Calculated properties

MgCd3Sb8 (C222), temperature: 600, bands: hse06, carriers: holes, doping: 19
functional: AMSET without the carriers' screening of phonons (r²SCAN's bands fitted to HSE06's, with spin-orbit coupling)
rate at which polar phonons scatter holes in the pure crystal at 600 K: 75.5 per ps
Seebeck coefficient with 10¹⁹ holes per cm³ at 600 K by AMSET: 434 μV/K